DFT results

According to r2SCAN with HSE06 band edges, Cl<sub>O</sub> in powellite (MoCaO<sub>4</sub>) (remark: further charges may be stable) has a ZPL energy for hole capture by the 0 charge state of 3.23 eV, a relaxation energy for hole capture in charge state 0 of 0.77 eV, a mean phonon energy of the q → q + 1 hole-capture transition with q = 0 of 81 meV, a lower limit of the Huang-Rhys parameter for hole capture at q = 0 of 9.5, a classical hole capture barrier from the configuration coordinate diagram (initial charge 0) of 1.95 eV and a PL peak position for radiative hole capture by the 0 charge state of 2.46 eV.

According to hybrid DFT (HSE06), interstitial Au in α-quartz SiO2 (P3221) (remark: further charges may be stable) has a (2+/+) CTL above the VBM of 0.68 eV, a (2+/+) CTL below the CBM of 7.13 eV, a (+/-) CTL above the VBM of 5.06 eV and a (+/-) CTL below the CBM of 2.75 eV.

According to RPA+ on HSE06's orbitals, migration of the He interstitial in magnesium oxide MgO (charge state 0) (remark: this method missed its lab check) has a ΔE<sub>m</sub> for three-dimensional migration of 0.75 eV.

At the DFT (r2SCAN) level, InZn<sub>2</sub>PN<sub>4</sub>(110) surface (Pmn2<sub>1</sub>) (terminated by In over N) shows an energy of filled surface states above the top of the valence band of 0.10 eV, an unoccupied surface-state position below the conduction band edge of 0.20 eV and a direction-averaged surface stress (tensile positive) of -0.2 N/m.

According to r2SCAN+rVV10 with HSE06 band edges, Zr<sub>La</sub> in AuLaBaTeSe<sub>2</sub> (Cmcm) (remark: further charges may be stable) has a no. of unpaired electrons for defect charge +1 of 0.00 and a no. of unpaired electrons for defect charge 0 of 1.

At the DFT (r2SCAN) level, the (111) surface of BaRh2 (Fd-3m) (ending in Rh over Ba and, on the other side, ending in Ba over 3 Rh) shows an averaged surface energy E<sub>surf</sub> of 0.86 J m⁻² and a mean tensile surface stress averaged over in-plane directions of 2.3 N/m.

According to r2SCAN+rVV10 with HSE06 band edges, interstitial H in CsSbH2Cl8 (P-1) has a no. of unpaired electrons for defect charge +1 of 0.00, a no. of unpaired electrons for defect charge 0 of 1 and a no. of unpaired electrons for defect charge -1 of 0.00.

At the hybrid DFT (HSE06) level, the (101) surface of LiCaUF8 (I-4) (ending in Li over F, from the bulk band edges) shows an E<sub>vac</sub> − E<sub>CBM</sub> of 3.9 eV.

According to DFT (r2SCAN), a (100)-oriented surface of güggenite (MgCu<sub>2</sub>O<sub>3</sub>) (terminated by MgCu2O3 over MgCu2O3) has a γ<sub>surf</sub> of 1.1 J m⁻².

According to r2SCAN+rVV10, NH<sub>4</sub>AlF<sub>4</sub>(100) surface (P4<sub>2</sub>/mbc) (terminated by F over H) has a γ<sub>surf</sub> of 0.7 J m⁻².

According to r2SCAN+rVV10 with HSE06 band edges, V<sub>O</sub> in bismuth copper oxide BiCuO<sub>2</sub> (P2<sub>1</sub>/m) (at (0.8, 0.25, 0.92), Wyckoff 2e, for the growth condition that minimizes the defect's E<sub>f</sub>) (remark: further charges may be stable) has a formation energy with the Fermi level at midgap of 1.68 eV.

According to r2SCAN with HSE06 band edges, Sc vacancy in Sc2SeS2 (Immm) (remark: further charges may be stable) has a ZPL energy for hole capture by the 0 charge state of 1.15 eV, a relaxation energy for hole capture in charge state 0 of 0.96 eV, a mean phonon energy of the q → q + 1 hole-capture transition with q = 0 of 20 meV, a lower limit of the Huang-Rhys parameter for hole capture at q = 0 of 47.2 and a classical hole capture barrier from the configuration coordinate diagram (initial charge 0) of 0.01 eV.